Calculated properties

With DFT-r2SCAN, we obtain for an H atom (neighbours Zn at 1.68 Å (which has 4 O), Zn at 1.88 Å (4 O), Zn at 2.06 Å (4 O); nearest O at 2.52 and 2.55 Å) at interstitial H (charge -1; as H on metal; nearest metals Zn at 1.7 Å, Zn at 1.9 Å, Zn at 2.1 Å, Ga at 2.7 Å and Zn at 2.7 Å) in amorphous InGaZnO4 of low density (5.53 g/cm³) (remark: such values missed their lab check, which had only other elements; a learned potential made the glass; usually not the lowest form at this charge) a quadrupole coupling C_Q of ²H of 0.040 MHz and a field-gradient asymmetry η of 0.69.